DFT results

With r²SCAN+D3(BJ), we obtain for Cs2PdI6 (Fm-3m) (+2% uniaxial strain along [110]) (remark: without LO-TO splitting) a top zone-centre optical mode of 198 cm-1.

Calculations on rhombohedral AgCaN$_{2}$Sc (R3m, rhombohedral) with PET-MAD-S 1.6 (machine-learned potential) (remark: without LO-TO splitting) yield a top zone-centre optical mode of 496 cm-1.

Calculations on Sn2GeSiSe8 (Cmm2) with MACE-MPA-0 (machine-learned potential) (remark: without LO-TO splitting) yield a top zone-centre optical mode of 257 cm-1.

Calculations on tetragonal Ba$_{2}$HfO$_{6}$Pb (P4/mmm, tetragonal) with SevenNet-0 (machine-learned potential) (remark: without LO-TO splitting) yield a top zone-centre optical mode of 660 cm-1.